orthorhombic In3Zn3Co3Zr2Hf (space group Imm2)
functional: HSE06 hybrid DFT
computed E_gap: 0.16 eV

tetragonal Au4Lu (space group I4/mmm)
functional: HSE06 hybrid DFT
computed E_gap: 0.00 eV